Crystal & Space group & Functional & Result \\
\hline
rhombohedral Ca$_{3}$YRh$_{8}$ & R3m, no. 160 & DFT-r2SCAN & width of hyperbolic range 0.00 eV; mean interband ε2 from 800 to 2500 nm 51 \\
orthorhombic Ba$_{3}$WO$_{5}$I$_{2}$ & Cmcm, no. 63 & DFT-r2SCAN & mean Bader charge (Ba) 1.58 e; mean Bader charge (W) 2.97 e; mean Bader charge (O) -1.24 e; mean Bader charge (I) -0.76 e \\
tetragonal Ba$_{2}$Zn$_{4}$Sn$_{3}$Bi & P-4m2, no. 115 & DFT-r2SCAN & interband ε2 (3 eV) 16; interband ε2 (5 eV) 5.9 \\
orthorhombic SrPd$_{2}$Al$_{5}$ & Immm, no. 71 & DFT-r2SCAN & mean Bader basin volume (Sr) 19.0 Å³; mean Bader basin volume (Pd) 34.3 Å³; mean Bader basin volume (Al) 12.7 Å³ \\